## Nb2CuAl3 (space group R-3m)
DFT-r2SCAN results
mass per unit volume: 6.06 g/cm³
E_compound − E_competing phases: -77 meV per atom
cohesive energy: 5.08 eV per atom
total DOS at the Fermi energy: 0.10 per eV per atom

## HoGeSi (space group Cmcm), (111) surface
DFT-r2SCAN results
work function Φ: 3.83 eV

## CsSbO3 (space group R-3)
DFT-HSE06 results
computed Eg^dir: 4.59 eV

## As2Te2S (space group P21/c)
r2SCAN+rVV10 results
cell volume per atom: 28.3 Å³ per atom

## AgHgSeF (space group Pmma)
DFT-r2SCAN results
net spin moment: 0.00 μB per atom

## ScGa(BO3)2 (space group R-3)
DFT-HSE06 results
lattice contribution to the a-axis thermal conductivity at room temperature (HSE06 + BTE): 14.53 W m-1 K-1
lattice contribution to the thermal conductivity along b at room temperature (Boltzmann transport, HSE06 hybrid functional): 14.53 W m-1 K-1
c-axis lattice thermal conductivity at room temperature from the Boltzmann transport equation with HSE06: 12.27 W m-1 K-1
Λ50 at room temperature (phonon BTE, HSE06): 37.8 nm
directionally averaged lattice thermal conductivity κL of the isotopically pure crystal at room temperature from the HSE06 phonon BTE: 13.99 W m-1 K-1
τ_4ph⁻¹/τ_tot⁻¹ for heat-carrying phonons at room temperature (HSE06, Boltzmann equation): 3.0 %

## LaCrSbO6 (space group Cc)
r2SCAN+U results
B0: 143 GPa

## PbS2 (space group Fd-3m)
DFT-r2SCAN results
B0: 32 GPa

## SrMgCrF7 (space group P21/c)
r2SCAN+U results
remark: the magnetic order is undecided
net spin moment: 0.30 μB per atom

## CsAg(SeO4)2 (space group C2/m)
DFT-r2SCAN results
shear modulus: 14 GPa
Young's modulus of elasticity: 35 GPa

## CuIn2AsTe2 (space group I-4m2)
r2SCAN+rVV10 results
max. principal κL (300 K, BTE, r2SCAN): 9.80 W m-1 K-1

## LiBa2Fe2N3 (space group C2/c)
r2SCAN, at 300 K with vibrations results
phonon-corrected volume V at room temperature from the r2SCAN meta-GGA: 17.42 Å³ per atom

## YTiNi (space group P4/nmm)
r2SCAN, with independent particles results
365 nm k value of the film: 2.72
film RI at 365 nm: 2.54

## RbBiSiS4 (space group P21/c)
r2SCAN+rVV10 results
ΔHf: -0.94 eV per atom

## CaGe2O3 (space group Pnma)
r2SCAN+rVV10 results
mass per unit volume: 4.04 g/cm³
E_compound − E_competing phases: 202 meV per atom
cohesive energy: 5.11 eV per atom

## Al4C2SeS (space group I-4)
strained cells' stresses (r2SCAN) results
P-wave modulus M as provided to AMSET: 210 GPa

## Na10SrSn12 (space group I-43m)
r2SCAN+rVV10 results
shear modulus: 12 GPa
Young's modulus of elasticity: 32 GPa

## Ag2HgSiTeS3 (space group Cm)
G0W0 from r2SCAN, with spin-orbit coupling where it matters, at 300 K results
conduction-band density of states mass from G₀W₀: 0.20 m₀

## Rb2Sn2O3 (space group R-3m)
Boltzmann equation in r2SCAN results
average relative linewidth ⟨Γ/ω⟩ at room temperature from the r2SCAN phonon Boltzmann equation: 12.64 %

## rock-salt TaC (space group Fm-3m)
isotropic Eliashberg theory in PBEsol results
isotropic Migdal–Eliashberg critical temperature: 7.4 K
experimental value: superconducting temperature 10 K (NaCl structure, approximate)

## Sc2CoIn (space group P4/mmm)
DFT-r2SCAN results
remark: the magnetic order is undecided
highest magnetic moment on any atom: 1.58 μ_B
magnetization: 0.15 T
abs((N_↑ − N_↓)/(N_↑ + N_↓)) at EF: 9 %
ferromagnetic stabilization energy relative to the lowest competing magnetic order: 3 meV per magnetic atom

## ScMn6Ge6 (space group P6/mmm), (10-10)-oriented surface
DFT-r2SCAN results
surface energy γ: 1.44 J/m^2

## YSc3Ni4 (space group R-3m), (0001)-oriented surface, spin-restricted
DFT-r2SCAN results
surface energy γ: 1.36 J/m^2

## KAg2AsO4 (space group I-42m)
r2SCAN+rVV10 results
ΔHf: -1.18 eV per atom